Simulation summary

With r2SCAN+rVV10, we obtain for ZnThBr6 (C2/m) a theoretical smallest direct gap of 3.328 eV.
Calculations on Ca2AuSb (Fm-3m) with r²SCAN yield an average volume per atom of 26.4 A^3/atom.
With GGA-PBEsol, we obtain for Nb2Pt (I4/mcm) (+1.6% biaxial strain in the (001) plane) a lowest Γ-point phonon frequency excluding acoustic modes (imaginary reported as negative) of 84.34 cm^-1.
Calculations on ScSbSe (P4/nmm) with MACE-MPA-0 (machine-learned potential) (remark: without LO-TO splitting) yield a maximum zone-center phonon frequency (no LO-TO splitting) of 208 cm^-1.
With GGA-PBEsol, we obtain for Mn3Fe2 (P4/mmm) an elastic stiffness coefficient c13 of 216.4 GPa, an elastic stiffness coefficient c33 of 294.9 GPa, an elastic stiffness coefficient c44 of 167.3 GPa, a maximum spin magnetic moment on a single atom of 1.747 μB, a VRH Poisson's ratio of 0.319 and a polycrystalline longitudinal elastic wave velocity v_l of 6.588 km/s.
Calculations on In3GaAl2Sb6 (Cm) with r2SCAN+SOC (remark: doubtful: it includes the strain energy of another functional's geometry) yield a formation energy from the elements of -0.24 eV atom⁻¹.
Calculations on RbSrCO3F (P-6m2) (on the lattice of KSrCO3F) with MS2 (remark: doubtful) yield a m_h* (harmonic average over directions) of 2.000 mₑ.
With MACE-MPA-0 (machine-learned potential), we obtain for TaWAl (Fmm2) a bulk modulus K of 191 GPa.
With PBEsol+D3, we obtain for SrGaAlS4 (P4/nbm) a formation energy from the elements of -1.51 eV atom⁻¹.
With GGA-PBEsol, we obtain for brownmillerite Sr2In2O5 (Ima2) (+1.6% uniaxial strain along [100]) (remark: doubtful) a static dielectric constant of 14.4.
With GGA-PBEsol, we obtain for SnGe6Si (P3m1) (at 1.5 GPa) an average volume per atom of 23.3 A^3/atom.
With WC, we obtain for NbVF6 (I4/mmm) (under biaxial strain of +3% in the (001) plane) a magnetic moment per atom of 0.00 μ_B/atom.
With OFR2, we obtain for K2NaIrH6 (Fm-3m) (+1.6% biaxial strain in the (110) plane, other dimensions held) an E_strain of 1.546 meV per atom and an average in-plane stress (tensile positive) of 1.375 GPa.
With r²SCAN, we obtain for Co4Ti3Fe (Im-3m) (remark: without LO-TO splitting) a maximum zone-center phonon frequency (no LO-TO splitting) of 315 cm^-1.
Calculations on AgInGa4S4Se4 (P-42m) with HSE06 yield a unit-cell edge length a of 5.388 Å, a length of lattice vector c of 11.82 Å, a crystallographic density D_x of 4.575 g/cm3, a mean nearest-neighbour (NN) spacing of 2.401 Å, a minimum distance from In to its nearest neighbors of 2.477 Å and a longest In bond length in the first coordination shell of 2.477 Å.
With SevenNet-l3i5 (machine-learned potential), we obtain for CuSnAsSe (R3m) (on the lattice of CuGeAsSe) (remark: without LO-TO splitting) a maximum zone-center phonon frequency (no LO-TO splitting) of 247 cm^-1.